DFT results

Si(i) in Mg3CdTe4 in P-43m (an ordered alloy) was studied in r2SCAN+rVV10 with HSE06 band edges (remark: a lower state may be missing; the guest may have taken a host atom's site; a further charge may be stable), where its max. stable charge state q equals 4 e.

Fe(i) in silicon carbodiimide nitride (Si2CN4) in Aea2 was studied in HSE (remark: a lower state may be missing; this method missed its lab check), where its max. stable charge state q equals 2 e.

Within DD-RSH-CAM, Li(i) in YAl3N4 in Cm (an ordered alloy) (remark: a lower state may be missing; this method missed its lab check) is found to have a max. stable charge state q of 1 e and a minimum stable charge q_min of 0.00 e.

Within DD-RSH-CAM, Zn(Y) in YAG (YAG) (remark: a lower state may be missing; a further charge may be stable; this method missed its lab check) is found to have a max. stable charge state q of 2 e.

Within HSE, interstitial Pd in zinc-blende AlP in F-43m (remark: a lower state may be missing; a further charge may be stable; this method missed its lab check) is found to have a max. stable charge state q of 1 e and a minimum stable charge q_min of 0.00 e.

Within r2SCAN with HSE06 band edges, Au(i) in α-quartz germanium dioxide (remark: a lower state may be missing; the carriers may be the host's own; a charge may not be stable) is found to have a max. stable charge state q of 3 e.

Within r2SCAN+rVV10 with HSE06 band edges, Ge(Te) in BiSbTe3 in P2/m (an ordered alloy, on the 2n site with 1 Sb + 2 Bi neighbours at a mean 3.04 Å) (remark: a further charge may be stable; this method missed its lab check) is found to have a max. stable charge state q of 0.00 e and a minimum stable charge q_min of -2 e.